Simulation summary

We ran r2SCAN+rVV10 on K2PaNpS4 [P2/m] and found that its shortest Pa–S bond length is 2.78 Å, its shortest Np–S bond length is 2.83 Å and its shortest K–S bond length is 3.14 Å.

We ran DFT (r2SCAN) on La3RuAg2 [Immm] and found that its shortest La–Ru bond length is 2.79 Å and its shortest La–Ag bond length is 3.11 Å.

We ran DFT (r2SCAN) on Y3FeAlS7 [P6_3] and found that its shortest Al–S bond length is 2.23 Å, its shortest Fe–S bond length is 2.47 Å and its shortest Y–S bond length is 2.76 Å.

We ran DFT (r2SCAN) on Ti4GeSe8 [R-3m] and found that its shortest Ti–Se bond length is 2.56 Å and its shortest Ge–Se bond length is 2.72 Å.